DFT results

According to HSE06 ΔSCF on r²SCAN geometries, a Cl dopant on an O site neighboring a Cl dopant on an O site in sapphire (aluminum(III) oxide) (charge +2, atom: Cl with 3 Al at 2.11 to 2.29 Å, 1 Cl at 2.65 Å and 4 O at 2.67 to 2.72 Å, part of the defect) (remark: such values missed their lab check, which had only other elements) has a Cl 2p core-level binding energy shift relative to substitutional Cl on the O site in charge state +1 of -0.67 eV.
At the HSE06 ΔSCF on r²SCAN geometries level, Cl on C's site in 4H-SiC (P63mc) (4H polytype, charge -1, on the C site with 4 Si at 1.88 to 1.90 Å, atom: Cl with 4 Si at 2.19 to 2.65 Å, part of the defect) (remark: such values missed their lab check, which had only other elements) shows a Cl 2p core-level binding energy shift relative to substitutional Cl on the C site in charge state +3 of -2.46 eV.